First-principles data

crystal  symmetry  case  theory  remark  result  experimental value
cubic Laves phase ZrCo2  -  Nb_Zr, dopant: Nb, 25%  LDA  -  electronic density of states near the Fermi level (within about 0.4 eV) 1.321 states/eV per atom  -
Si7CGe6  R3m  neutral Si vacancy (site 3 of 7), 42-atom cell, from the pure elements  LDA  doubtful: it includes the strain energy of another functional's geometry  formation energy E_f 0.89 eV  -
InGa3Al4O12  R3  -  PBEsol  doubtful: the cell and its end members may not have kept one structure  mixing energy relative to GaAlO3 and InAlO3 in the R3c structure 15.49 meV per atom  -
GeSiO4  I41md  -  r2SCAN  -  formation energy from the elements -2.36 eV per atom  -
Hf2ZrS4TeSe  Cm  -  LDA  -  formation energy from the elements -1.48 eV per atom  -
C2 Mo3 N2 Ti1  P-3m1, trigonal  Ge_C, 1/8 substitution  r2SCAN  doubtful: it includes the strain energy of another functional's geometry  substitutional energy 3.65 eV  -
β-Sn3N4(0001) slab  P63/m, hexagonal  6.9 Å thick layer  LAK  -  theoretical minimum direct band gap 0.587 eV  bulk Sn3N4 (γ, spinel, Fd-3m): band gap 1.55 eV
ordered Si0.5Ge2.5N4  R-3m, rhombohedral  -  PBEsol  -  formation energy from the elements -0.29 eV per atom  -